When the point defect Se<sub>Ge</sub> in zinc-blende GeSi (F-43m, No. 216) is calculated with DD-RSH-CAM (remark: unreliable, as a larger cell changes the relaxation energy greatly), the average phonon energy for electron capture in charge state +2 is 34 meV.